Computed values

At the r²SCAN level, the (001) surface of Mo5Ta2 (I4/mmm, #139) (film thickness 11.1 Å) shows a mean nearest-neighbour (NN) spacing of 2.712 Å, a film thickness (nucleus to nucleus) of 9.360 Å and a shortest interatomic distance d_min of 2.692 Å.
According to r²SCAN, the (110) surface of Pt8Mo (I4/mmm, #139) (film thickness 11.8 Å) has a mean nearest-neighbour (NN) spacing of 2.685 Å, a film thickness (nucleus to nucleus) of 9.775 Å and a shortest interatomic distance d_min of 2.641 Å.